First-principles data

At the HSEsol level, the lithium zirconate(100) surface (space group Cmmm, No. 65) (d_slab = 4.2 Å) shows an ionization potential of 6.8 eV.

At the HSE level, the (100) facet of rubidium lithium zinc oxide (RbLiZnO₂) (space group C2/m, No. 12) (d_slab = 14.3 Å) shows an ionization potential of 3.7 eV.

According to r2SCAN-L, the (11-20) surface of delafossite CuAlO2 (space group R-3m) (5.7 Å film) has an ionization potential of 4.7 eV.

According to r2SCAN+rVV10, the (010) facet of calcium lead telluride (CaPb₂Te₃) (space group Immm, No. 71) (d_slab = 16.0 Å) has an ionization potential of 4.7 eV.

At the vdW-DF level, a free-standing 2D crystal of ordered HfS₀.₂Se₁.₈ (space group Cm, No. 8) (number of layers: 2) shows an ionization potential of 5.7 eV.

At the vdW-DF2 level, the ordered Mg₀.₂₅Zn₀.₇₅O(110) surface (space group Cmcm, No. 63) (d_slab = 11.0 Å) shows an ionization potential of 5.8 eV.

At the r2SCAN+D3(BJ) level, a free-standing 2D crystal of palladium tin selenide (PdSnSe₄) (space group P2/m, No. 10) (number of layers: 3) shows an ionization potential of 5.6 eV.

At the GGA-PBEsol level, the (100) surface of BaSrW2O8 (space group I-4m2) (11.8 Å film) shows an ionization potential of 7.3 eV.

At the r²SCAN level, the ordered Ga₀.₅Al₀.₅Sb(110) surface (space group I4̄2d, No. 122) (d_slab = 4.3 Å) shows an ionization potential of 5.2 eV.

According to HSE06+D3, a sheet of HfZr2S6 (space group R-3) (2 layers) has an ionization potential of 7.0 eV.

At the HSE03 level, a free-standing 2D crystal of MnTeMoO₆ shows an ionization potential of 7.1 eV.

At the GGA-PBEsol level, a free-standing 2D crystal of BaPb₂C₂O₆F₂ (space group R3̄m, No. 166) (layer count 1) shows an ionization potential of 5.2 eV.

According to r²SCAN, the Ruddlesden-Popper Ba₂ZrO₄(100) surface (d_slab = 8.3 Å) has an ionization potential of 3.9 eV.

According to LDA, the Zn₆S₅Te(100) surface (space group C2, No. 5) (d_slab = 5.8 Å) has an ionization potential of 5.7 eV.

According to r²SCAN, the (001) facet of francium cadmium iodide (FrCdI₃) (space group C2/m, No. 12) (d_slab = 12.2 Å) has an ionization potential of 6.1 eV.

At the EV93 level, the (110) surface of Bi2Ge2O7 (space group C2/m) (11.3 Å film) shows an ionization potential of 5.6 eV.